{"formula": "NbTaS2", "sg": "P-31m", "xc": "r2SCAN", "density of states within about 0.4 eV of the Fermi level [states/eV per atom]": 0.576, "highest zone-centre vibration of the computed cell [cm⁻¹]": 376.5, "energy of mixing from NbS and TaS in the P63/mmc structure [meV/atom]": -2.818}
{"formula": "MoNb3S8", "sg": "R3m", "xc": "r2SCAN+D3(BJ)", "density of states within about 0.4 eV of the Fermi level [states/eV per atom]": 0.592}
{"formula": "Pt3MoSe2Te6", "sg": "P3m1", "xc": "r2SCAN-L", "density of states within about 0.4 eV of the Fermi level [states/eV per atom]": 0.498}
{"formula": "GaTi3C", "sg": "Pm-3m", "xc": "rVV10", "density of states within about 0.4 eV of the Fermi level [states/eV per atom]": 0.714}
{"formula": "SrCaCuAl", "sg": "Cm", "xc": "HSE06", "density of states within about 0.4 eV of the Fermi level [states/eV per atom]": 0.680}
{"formula": "ZnAgY", "sg": "P-6m2", "xc": "HSEsol+SOC", "density of states within about 0.4 eV of the Fermi level [states/eV per atom]": 0.580}
{"formula": "ZrHfSb", "sg": "C2/c", "xc": "PBEsol", "density of states within about 0.4 eV of the Fermi level [states/eV per atom]": 0.656, "energy of mixing from Zr2Sb and Hf2Sb in the I4/mmm structure [meV/atom]": 0.303}
{"formula": "NiVCaSb2", "sg": "F222", "xc": "AM05", "density of states within about 0.4 eV of the Fermi level [states/eV per atom]": 0.705, "spin polarisation near the Fermi level [%]": 26.47, "largest spin moment on one atom [μB]": 1.389}
{"formula": "Ga3AlTi2Lu", "sg": "Fmm2", "xc": "LDA", "density of states within about 0.4 eV of the Fermi level [states/eV per atom]": 0.838}
{"formula": "LaCaBa10", "sg": "I4/mmm", "xc": "rMS-RPBEl", "density of states within about 0.4 eV of the Fermi level [states/eV per atom]": 1.609}
{"formula": "ZnRu3Ge2", "sg": "P4/mmm", "xc": "r2SCAN+SOC", "density of states within about 0.4 eV of the Fermi level [states/eV per atom]": 0.625}
{"formula": "TiScB4", "sg": "P6/mmm", "case": "2 + 2 superlattice", "xc": "TM", "density of states within about 0.4 eV of the Fermi level [states/eV per atom]": 0.226}
{"formula": "MoHfN2", "sg": "P-6m2", "xc": "r2SCAN", "density of states within about 0.4 eV of the Fermi level [states/eV per atom]": 0.418, "highest zone-centre vibration of the computed cell [cm⁻¹]": 611.1}
{"formula": "cubic Ti3Sb", "xc": "WC", "density of states within about 0.4 eV of the Fermi level [states/eV per atom]": 1.510}
{"formula": "L10 ZnPt", "sg": "P4/mmm", "case": "on the lattice of MnPt", "xc": "LDA", "density of states within about 0.4 eV of the Fermi level [states/eV per atom]": 0.262}
{"formula": "Pd2Ge", "sg": "P4/nmm", "xc": "PBEsol", "density of states within about 0.4 eV of the Fermi level [states/eV per atom]": 0.207, "highest zone-centre vibration of the computed cell [cm⁻¹]": 286.4}
{"formula": "CdPbBi2", "sg": "I-42d", "xc": "LDA", "density of states within about 0.4 eV of the Fermi level [states/eV per atom]": 0.213, "shear modulus (Hill average) [GPa]": 11.55, "Young's modulus (Hill average) [GPa]": 31.50, "elastic constant C11 [GPa]": 47.96, "elastic constant C12 [GPa]": 34.53, "elastic constant C13 [GPa]": 33.25}
{"formula": "Sn3TiSe8", "sg": "P2/m", "case": "+2.4% uniaxial strain along [100]", "xc": "LDA", "density of states within about 0.4 eV of the Fermi level [states/eV per atom]": 0.307}
{"formula": "MgSc2Zn", "sg": "Cmmm", "xc": "HSE06", "density of states within about 0.4 eV of the Fermi level [states/eV per atom]": 0.652}
{"formula": "Ir3Fe", "sg": "P4/mmm", "case": "+3.6% biaxial strain in the (110) plane", "xc": "AM05", "density of states within about 0.4 eV of the Fermi level [states/eV per atom]": 1.149, "largest spin moment on one atom [μB]": 2.591}
{"formula": "W2Ta2S7Se", "sg": "P3m1", "xc": "rev-vdW-DF2", "density of states within about 0.4 eV of the Fermi level [states/eV per atom]": 0.442}
{"formula": "Mo2Nb3HfN6", "sg": "P3m1", "xc": "BEEF-vdW", "density of states within about 0.4 eV of the Fermi level [states/eV per atom]": 0.443}
{"formula": "Ga2Au3Cu3", "sg": "Fmmm", "xc": "MS2", "density of states within about 0.4 eV of the Fermi level [states/eV per atom]": 0.311}
{"formula": "W4Nb2Ta2B3C", "sg": "Cm", "xc": "PBEsol", "density of states within about 0.4 eV of the Fermi level [states/eV per atom]": 0.405, "shear modulus (Hill average) [GPa]": 122.7, "Young's modulus (Hill average) [GPa]": 318.4, "highest zone-centre vibration of the computed cell [cm⁻¹]": 746.4, "energy of mixing from TaNbW2C2 and TaNbW2B2 in the Pm structure [meV/atom]": -0.359, "Poisson's ratio (Hill average)": 0.298}
{"formula": "Ir2RbAs2", "sg": "I4/mmm", "xc": "optB88-vdW+SOC", "density of states within about 0.4 eV of the Fermi level [states/eV per atom]": 0.323}
{"formula": "Pt4Ge", "sg": "Cmmm", "xc": "HSE06", "density of states within about 0.4 eV of the Fermi level [states/eV per atom]": 0.406}
{"formula": "Zn6Au2CuNb3", "sg": "Cmmm", "xc": "LDA", "density of states within about 0.4 eV of the Fermi level [states/eV per atom]": 0.413}
{"formula": "YTa3Al8", "sg": "R3m", "case": "on the lattice of YZr3Al8", "xc": "r2SCAN+SOC", "density of states within about 0.4 eV of the Fermi level [states/eV per atom]": 0.485}
{"formula": "Al2ZrBa3O9", "sg": "P-3m1", "xc": "HSE06", "density of states within about 0.4 eV of the Fermi level [states/eV per atom]": 0.560, "highest zone-centre vibration of the computed cell [cm⁻¹]": 726.2}
{"formula": "GaIn2Ru6Hf3", "sg": "Immm", "xc": "r2SCAN", "density of states within about 0.4 eV of the Fermi level [states/eV per atom]": 0.880, "highest zone-centre vibration of the computed cell [cm⁻¹]": 215.1, "energy of mixing from HfRu2In and HfRu2Ga in the Fm-3m structure [meV/atom]": 7.330}
{"formula": "BiYLaTe", "sg": "Cm", "xc": "r2SCAN", "density of states within about 0.4 eV of the Fermi level [states/eV per atom]": 0.479}
{"formula": "Al4YSr", "sg": "F-43m", "xc": "AM05", "density of states within about 0.4 eV of the Fermi level [states/eV per atom]": 0.547}